Calculated properties

[HSE06 on r2SCAN geometries] gallium monoarsenide (GaAs) (space group F4̄3m), Zn in an interstitial site at the Ga core of the sessile vacancy-type Frank partial, partial with b = 1/3⟨111⟩ bounding a (111) stacking fault, ξ ∥ ⟨110⟩, lowest-energy core of those found, 1 defect per 16.0 Å of line length (remark: the same calculation in r2SCAN missed its lab check in Si): segregation energy from the bulk (charge state +2) to the dislocation core (charge state 0), Fermi level at mid-gap, sign chosen so that positive means attraction = 1.56 eV, defect–dislocation binding energy for q = +2, positive for attraction = 0.72 eV, defect–dislocation binding energy for q = 0, positive for attraction = 1.77 eV
[HSE06 on r2SCAN geometries] elemental silicon (Si) (space group Fd3̄m), Se_Si at the 90° Shockley partial, Burgers vector 1/6⟨112⟩, line along ⟨110⟩, glide plane (111), core structure: glide set, with the double-period reconstruction, one defect per 15.4 Å of line (remark: the same calculation in r2SCAN missed its lab check): segregation energy from the bulk (charge state +1) to the dislocation core (charge state 0), Fermi level at mid-gap, sign chosen so that positive means attraction = 0.85 eV, defect–dislocation binding energy for q = +2, positive for attraction = 0.34 eV, defect–dislocation binding energy for q = +1, positive for attraction = 0.69 eV, defect–dislocation binding energy for q = 0, positive for attraction = 1.19 eV
[HSE06 on r2SCAN geometries] indium monophosphide (InP) (space group F4̄3m), substitutional Ti on the In site at the P-core 90° Shockley partial, Burgers vector 1/6⟨112⟩, line along ⟨110⟩, glide plane (111), core structure: glide set, with the double-period reconstruction, one defect per 16.7 Å of line (remark: the same calculation in r2SCAN missed its lab check in Si): defect–dislocation binding energy for q = 0, positive for attraction = 0.20 eV, defect–dislocation binding energy for q = +1, positive for attraction = 0.15 eV
[GGA-PBEsol] metallic silver (Ag) (space group Fm3̄m), Co_Ag at the 1/2⟨110⟩ edge dislocation, 1/2⟨110⟩(111) slip system, dislocation line along ⟨112⟩, one defect every 9.9 Å along the dislocation (remark: the same calculation in r2SCAN missed its lab check): E_b to the dislocation, positive if attractive = 0.12 eV
[dielectric-dependent r2SCAN hybrid on r2SCAN geometries] boron monoarsenide (BAs) (space group F4̄3m), O interstitial at the As-core 90° Shockley partial dislocation, Burgers vector 1/6⟨112⟩, line along ⟨110⟩, glide plane (111), core structure: glide set, with the double-period reconstruction, one defect per 13.5 Å of line (remark: the same calculation in r2SCAN missed its lab check in Si; the clean core has a lower form, which was corrected for; the core shifts or is rebuilt, so it depends on the defects' spacing; includes the potential of a charged line, which depends on the cell): binding energy of the defect to the dislocation, positive for attraction, Fermi level 46% of the way from VBM to CBM, charge state -2 at the core vs 0 in the bulk = 2.39 eV
[r²SCAN] carborundum (SiC) (space group P6₃mc), nitrogen replacing silicon at the carbon-core 90° Shockley partial basal dislocation, 4H polytype, Burgers vector 1/3⟨1-100⟩, line along ⟨11-20⟩, glide plane (0001), core structure: glide set, with the single-period reconstruction, one defect per 12.3 Å of line (remark: this method missed its lab check in Si): binding energy to the dislocation (positive = attractive) at a Fermi level 0.51 eV above the VBM = 2.17 eV, binding energy to the dislocation (positive = attractive) at a Fermi level 2.07 eV above the VBM = 2.36 eV
[HSE06 on r2SCAN geometries] Ge (space group Fd-3m), interstitial Pd at the 30° Shockley partial, Burgers vector 1/6⟨112⟩, line along ⟨110⟩, glide plane (111), core structure: glide set, with its core atoms paired along the line, one defect per 16.1 Å of line (remark: the same calculation in r2SCAN missed its lab check in Si; an electronic state is unsure): binding energy to the dislocation (positive = attractive) at a Fermi level 0.11 eV above the VBM = 0.74 eV, binding energy to the dislocation (positive = attractive) at a Fermi level 0.61 eV above the VBM = 0.74 eV
[HSE06 on r2SCAN geometries] carbon (C) (space group Fd3̄m), Co_C at the 90° Shockley partial, Burgers vector 1/6⟨112⟩, line along ⟨110⟩, glide plane (111), core structure: glide set, with the double-period reconstruction, one defect per 10.1 Å of line (remark: the same calculation in r2SCAN missed its lab check in Si): defect–dislocation binding energy for q = 0, positive for attraction = 3.02 eV, defect–dislocation binding energy for q = +1, positive for attraction = 1.98 eV, defect–dislocation binding energy for q = -1, positive for attraction = 3.48 eV, defect–dislocation binding energy for q = -2, positive for attraction = 5.02 eV
[r²SCAN] gallium(III) antimonide (GaSb) (space group F4̄3m), substitutional C on the Sb site at the Ga-core 90° Shockley partial, Burgers vector 1/6⟨112⟩, line along ⟨110⟩, glide plane (111), core structure: glide set, with the double-period reconstruction, one defect per 17.3 Å of line (remark: this method missed its lab check in Si; includes the potential of a charged line, which depends on the cell): defect–dislocation binding energy for q = -1, positive for attraction = 0.20 eV
[HSE06 on r2SCAN geometries] aluminium nitride (AlN) (space group P6₃mc), substitutional C on the Al site at a mixed-type threading dislocation with b = a + c, b = 1/3⟨11-23⟩, line direction [0001], slip plane (11̄00), lowest-energy core found, one defect every 10.0 Å along the line (remark: the same calculation in r2SCAN missed its lab check in Si; may not be converged with the cell's size): defect–dislocation binding energy for q = +1, positive for attraction = 4.40 eV, defect–dislocation binding energy for q = -1, positive for attraction = 5.15 eV
[RPBE on PBEsol geometries] W (space group Im-3m), Sc on W's site at the ⟨100⟩ edge dislocation, Burgers vector ⟨100⟩, line along ⟨011⟩, glide plane (011), one defect per 8.9 Å of line (remark: the same calculation in r2SCAN missed its lab check): E_b to the dislocation, positive if attractive = 1.35 eV
[HSE06 on r2SCAN geometries] gallium mononitride (GaN) (space group P6₃mc), Zn substituting for Ga at a c-type threading screw dislocation (TSD), Burgers vector b = [0001], ξ ∥ [0001], most stable core structure found, defect spacing of 10.4 Å along the dislocation line (remark: the same calculation in r2SCAN missed its lab check in Si): binding energy to the dislocation (positive = attractive) at a Fermi level 1.36 eV above the VBM = 1.66 eV, binding energy to the dislocation (positive = attractive) at a Fermi level 3.07 eV above the VBM = 0.71 eV
[dielectric-dependent r2SCAN hybrid on r2SCAN geometries] ZnO (space group P63mc), Al on Zn's site at the threading screw (c-type) dislocation, Burgers vector [0001], line along [0001], lowest core structure found, one defect per 10.4 Å of line (remark: the same calculation in r2SCAN missed its lab check in Si): defect–dislocation binding energy for q = +1, positive for attraction = 0.30 eV
[GGA-PBEsol] columbium (Nb) (space group Im3̄m), Sc_Nb at the 1/2⟨111⟩ screw dislocation, b = 1/2⟨111⟩, line direction ⟨111⟩, defect spacing of 8.5 Å along the line (remark: the same calculation in r2SCAN missed its lab check in other metals): E_b to the dislocation, positive if attractive = 0.26 eV
[r²SCAN] aluminium antimonide (AlSb) (space group F4̄3m), substitutional Au on the Al site at the Sb-core 30° Shockley partial, Burgers vector 1/6⟨112⟩, line along ⟨110⟩, glide plane (111), core structure: glide set, with its core atoms paired along the line, one defect per 17.5 Å of line (remark: this method missed its lab check in Si; includes the potential of a charged line, which depends on the cell): segregation energy from the bulk (charge state -2) to the dislocation core (charge state -1), Fermi level at mid-gap, sign chosen so that positive means attraction = 0.79 eV, defect–dislocation binding energy for q = -1, positive for attraction = 0.90 eV, defect–dislocation binding energy for q = -2, positive for attraction = 0.70 eV
[r2SCAN on PBEsol geometries] Ta (space group Im-3m), Zn on Ta's site at the 1/2⟨111⟩ 71° mixed dislocation, Burgers vector 1/2⟨111⟩, line along ⟨111⟩, glide plane (110), one defect per 8.5 Å of line (remark: this method missed its lab check): E_b to the dislocation, positive if attractive = 0.72 eV
[HSE06 on r2SCAN geometries] aluminium arsenide (AlAs) (space group F4̄3m), substitutional Be on the Al site at the As-core 30° Shockley partial, Burgers vector 1/6⟨112⟩, line along ⟨110⟩, glide plane (111), core structure: glide set, with its core atoms paired along the line, one defect per 16.1 Å of line (remark: the same calculation in r2SCAN missed its lab check in Si; includes the potential of a charged line, which depends on the cell): binding energy to the dislocation (positive = attractive) at a Fermi level 0.68 eV above the VBM = 0.31 eV, binding energy to the dislocation (positive = attractive) at a Fermi level 1.34 eV above the VBM = 0.31 eV
[HSE06 on r2SCAN geometries] GaP (space group F-43m), Si on P's site at the Ga core of the 90° Shockley partial, Burgers vector 1/6⟨112⟩, line along ⟨110⟩, glide plane (111), core structure: glide set, with the double-period reconstruction, one defect per 15.4 Å of line (remark: the same calculation in r2SCAN missed its lab check in Si; includes the potential of a charged line, which depends on the cell): binding energy to the dislocation (positive = attractive) at a Fermi level 0.75 eV above the VBM = 1.00 eV, binding energy to the dislocation (positive = attractive) at a Fermi level 1.72 eV above the VBM = 0.24 eV